DFT results

* Rh(111) with adsorbed C₆H₆: rev-vdW-DF2 (remark: some starts fell apart, so it may be short-lived) shortest bond from adsorbate C to surface Rh 2.17 Å, longest C-C bond length within the adsorbate 1.46 Å
* CH₂NH₂ on Al/Rh-terminated RhAl(110): rev-vdW-DF2 shortest bond from adsorbate C to surface Rh 2.16 Å, shortest bond from adsorbate N to surface Al 2.03 Å, C-H bond length within the adsorbate 1.10 Å, C-N bond length within the adsorbate 1.51 Å, N-H bond length within the adsorbate 1.03 Å